DFT results

Crystal & Symmetry & Case & experimental value & Method & Remark & E$_{vac}$ − E$_{F}$ [eV] \\
\hline
(111) Cu3Au-type Pt$_{3}$Sc surface & - & 9.2 Å film & - & DFT (PBE) & - & 4.84 \\
Ti$_{2}$SSe$_{3}$ & - & ultrathin sheet & - & DFT (PBE) & - & 5.50 \\
ZrWN2 & P-6m2 & (11-20) surface, 7.3 Å film & - & DFT (PBE) & - & 2.51 \\
(001) orthorhombic dicalcium stannide surface & - & 4.8 Å film & - & PBE+D3(BJ) & - & 2.43 \\
(11$\bar{2}$0) ZrHf surface & #187 & 6.4 Å film & - & DFT (PBE) & - & 3.10 \\
Fe & Fm-3m & (111) surface, 3.9 Å film & Fe (Im-3m): work function = 4.3 eV (single crystal, (111) face) & DFT (PBEsol) & doubtful & 5.19 \\
GeSb$_{2}$SeTe$_{3}$ & - & Se$_{\mathrm{Sb}}^{0}$ (site 1 of 2) in a sheet, 28-atom cell & - & DFT-LDA & doubtful & 5.13 \\
(110) VTa$_{2}$ surface & #139 & 9.0 Å film & - & DFT (PBE) & - & 4.90 \\
K & Im-3m & (110) surface, 7.4 Å film & work function = 2.39 eV (single crystal, (110) face) & DFT (PBE) & doubtful: the k-mesh, or the interpolation on it, may be too coarse & 2.42 \\
(101) copper(II) oxide surface & #131 & 5.1 Å film & CuO (C2/c): work function = 5.34 eV (photoelectric threshold of semiconductor, surface possibly not fully clean) & DFT (PBE) & - & 5.62 \\
(111) L12 Cu$_{3}$Al surface & - & 4.3 Å film & - & DFT (PBEsol) & doubtful & 4.69 \\
(001) Ga$_{2}$PAs surface & #12 & 13.6 Å film & - & PBEsol+D3(BJ) & - & 4.94 \\